DFT results

Crystal; System; Method; Remark; Quadrupole coupling C_Q of ¹¹⁵In [MHz]
amorphous InGaZnO4 cooled from the melt at 270 K/ps; "In atom (bonded to 5 O and 1 H; to 6 O without the defect; 1.93 Å from the defect) at an O vacancy holding one H (charge -1; as H on metal; the missing O was bonded to 1 In, 1 Ga and 1 Zn; nearest metals Zn at 1.6 Å, In at 2.0 Å, Ga at 2.5 Å, Zn at 3.1 Å and Zn at 3.5 Å)"; LAK on r2SCAN geometries; "such values missed their lab check, which had only other elements; a learned potential made the glass; it may ionize in a larger cell; metals trap two of the electrons, and in HSE06 such forms are almost never as stable as charge +1; includes a lasting rearrangement of the glass"; 189